amorphous InGaZnO4 generated with a cooling rate of 270 K/ps, O atom (neighbours Ga at 1.86 Å (which has 4 O), Zn at 2.01 Å (4 O), Zn at 2.06 Å (4 O), In at 2.43 Å (4 O); 5.17 Å from the defect) at an O vacancy holding one H (charge 0; as H on metal; the missing O was bonded to 2 In and 2 Zn; nearest metals Zn at 1.7 Å, Zn at 1.8 Å, Ga at 2.7 Å, In at 2.7 Å and Ga at 3.3 Å) by DFT-r2SCAN (remark: a learned potential made the glass; it may ionize in a larger cell; this form is never the stable one in HSE06) -> atomic s spin population ρs in the PAW sphere 0.010 electrons, p spin population ρp inside the atom's PAW sphere 0.056 electrons